- Rb₂AgAuC₄ (rubidium silver gold carbide) [P4̄m2, No. 115], 2/2 SL: r2SCAN meta-GGA enthalpy of formation 0.18 eV atom⁻¹
- Ta₅V₅Cu₂ intermetallic [Pmmm, No. 47], 1/1 SL: HSE06 hybrid DFT enthalpy of formation 0.17 eV atom⁻¹
- Ni₂Pd₂GeSi [P4/mmm, No. 123], 2/2 SL: MACE-MPA-0 (machine-learned potential) enthalpy of formation -0.40 eV atom⁻¹
- NbSeSH [R3m, No. 160], 2/2 SL: HSE06+D3(BJ) enthalpy of formation -0.98 eV atom⁻¹
- Fe₆AlGa intermetallic [Pmmm, No. 47], 3/3 SL: r2SCAN meta-GGA (remark: doubtful: it includes the strain energy of another functional's geometry) enthalpy of formation -0.09 eV atom⁻¹
- Pd₂AlSn intermetallic [Pmc2₁, No. 26], 1/1 SL: HSE06 hybrid DFT enthalpy of formation -0.76 eV atom⁻¹
- TaNbSe₂S₂ [Pm, No. 6], 2/2 SL: rev-vdW-DF2 (remark: doubtful: it includes the strain energy of another functional's geometry) enthalpy of formation -1.04 eV atom⁻¹
- In₄Sb (indium antimonide) [P3̄m1, No. 164]: HSE06 hybrid DFT (remark: doubtful: it includes the strain energy of another functional's geometry) enthalpy of formation 0.06 eV atom⁻¹
- Ca₆SnGeO₂ [P4/mmm, No. 123], 1/1 SL: r2SCAN meta-GGA enthalpy of formation -1.78 eV atom⁻¹
- TaCoPtAl intermetallic [Pmma, No. 51]: r2SCAN meta-GGA enthalpy of formation -0.41 eV atom⁻¹
- eta-diiron carbide: DFT (PBEsol) enthalpy of formation -0.04 eV atom⁻¹ [experimental value: Fe2C (phase not stated): formation enthalpy 4.93 kcal/mol (298 K)]
- LaLuV₂O₈ (lanthanum lutetium vanadium oxide) [P2/c, No. 13], 2/2 SL: SCAN+rVV10 (remark: doubtful: it includes the strain energy of another functional's geometry) enthalpy of formation -3.35 eV atom⁻¹
- VRh intermetallic [Cmmm, No. 65]: RPA@r2SCAN enthalpy of formation -0.45 eV atom⁻¹
- LaCuAuGaGe [Imm2, No. 44], 1/1 SL: r2SCAN meta-GGA enthalpy of formation -0.63 eV atom⁻¹
- Ti₃Pt intermetallic [Pm3̄n, No. 223]: WC (remark: doubtful: it includes the strain energy of another functional's geometry) enthalpy of formation -0.66 eV atom⁻¹
- TiTaCN [C2/m]: DFT (PBEsol) enthalpy of formation -1.22 eV atom⁻¹